In the lab, AlP (cubic, F-43m) shows an electronic permittivity of 7.6. In the lab, AlP (zincblende, F-43m) shows a refractive index of 3 (298 K). At the PBEsol+D3(BJ) level, 2H-aluminum phosphide shows a lowest optical phonon at the zone centre (negative if imaginary) of 94.38 cm⁻¹, a mean electronic relative permittivity of 8.394, a long-wavelength refractive index (mean over directions) of 2.897 and a birefringence (extraordinary less ordinary index) of 0.067.
At the MACE-MPA-0 (machine-learned potential) level, a sheet of IrO2 (+2% biaxial strain in its plane) shows a lowest optical phonon at the zone centre (negative if imaginary) of 372.3 cm⁻¹.
According to SevenNet-l3i5 (machine-learned potential), NaScTi2O6 in P4/mmm has a lowest optical phonon at the zone centre (negative if imaginary) of -274.3 cm⁻¹.
According to PET-OMat-S+D3(BJ) (machine-learned potential), Be2SbI in #156 has a lowest optical phonon at the zone centre (negative if imaginary) of 46.60 cm⁻¹.
At the r²SCAN level, TiGeO4 in #216 (under 4.5 GPa) shows a lowest optical phonon at the zone centre (negative if imaginary) of -128.7 cm⁻¹.
Experiment gives unstrained BaTiO3 (P4mm) an electronic permittivity of 5.8 (square of refractive index). Experiment gives unstrained BaTiO3 (orthorhombic, Amm2) a refractive index of 2.395 (at 589 nm, least principal value). At the PBEsol level, BaTiO3 (BTO) in #38 (uniaxial strain ∥ [010]: +3%) shows a lowest optical phonon at the zone centre (negative if imaginary) of 145.2 cm⁻¹, a mean electronic relative permittivity of 5.736 and a long-wavelength refractive index (mean over directions) of 2.395.
According to PBE, PbSnSTe in #59 (uniaxial strain ∥ [001]: +1.2%) has a lowest optical phonon at the zone centre (negative if imaginary) of -55.00 cm⁻¹.
At the LDA level, tungstenite (tungsten disulfide) in #194 shows a lowest optical phonon at the zone centre (negative if imaginary) of 31.40 cm⁻¹.
At the MACE-MPA-0 (machine-learned potential) level, Ca3TiCAs2 in #187 shows a lowest optical phonon at the zone centre (negative if imaginary) of -36.02 cm⁻¹.
At the PET-OMat-S (machine-learned potential) level, InYAl2N4 in Pm shows a lowest optical phonon at the zone centre (negative if imaginary) of 119.5 cm⁻¹.
At the PET-OMat-S (machine-learned potential) level, Ru7Ni in #229 shows a lowest optical phonon at the zone centre (negative if imaginary) of -251.8 cm⁻¹.
According to vdW-DF2, HgZnSSe in P3m1 has a lowest optical phonon at the zone centre (negative if imaginary) of 27.93 cm⁻¹.
According to PBEsol, ordered Ca0.5Sr0.5PtO3 in #187 has a lowest optical phonon at the zone centre (negative if imaginary) of -137.8 cm⁻¹.
According to PET-OMAD-S (machine-learned potential), ordered Hg0.75Zn0.25S0.5Se0.5 in #139 has a lowest optical phonon at the zone centre (negative if imaginary) of 34.65 cm⁻¹.
At the SevenNet-l3i5 (machine-learned potential) level, ordered Hf0.2Zr0.8O2 in #87 shows a lowest optical phonon at the zone centre (negative if imaginary) of 90.98 cm⁻¹.
At the MACE-MPA-0 (machine-learned potential) level, KInSn2O6 in #123 shows a lowest optical phonon at the zone centre (negative if imaginary) of -146.8 cm⁻¹.
According to PBEsol, hcp copper ((0001) in-plane biaxial strain of +2%) has a lowest optical phonon at the zone centre (negative if imaginary) of 117.1 cm⁻¹.
At the MACE-MPA-0 (machine-learned potential) level, Mn3AsC in #221 (remark: not the ground state) shows a lowest optical phonon at the zone centre (negative if imaginary) of 37.77 cm⁻¹.
At the PBE+D3(BJ) level, CuPt-ordered InGaSb2 in R3m shows a lowest optical phonon at the zone centre (negative if imaginary) of 34.45 cm⁻¹.
According to MACE-MPA-0 (machine-learned potential), ordered CoNiGe0.5Si1.5 in #6 has a lowest optical phonon at the zone centre (negative if imaginary) of 133.9 cm⁻¹.
According to PET-OMat-S (machine-learned potential), CuCdS2 in #115 has a lowest optical phonon at the zone centre (negative if imaginary) of 70.27 cm⁻¹.
At the PBEsol level, ordered Sc0.75In0.25N in #65 (+2.4% biaxial strain in (001), no Poisson relaxation) shows a lowest optical phonon at the zone centre (negative if imaginary) of 122.6 cm⁻¹.
According to rev-vdW-DF2, ordered AuCl0.5I0.5 in #99 has a lowest optical phonon at the zone centre (negative if imaginary) of -93.98 cm⁻¹.
According to PBE, TaSiGe2 in #115 has a lowest optical phonon at the zone centre (negative if imaginary) of 16.58 cm⁻¹.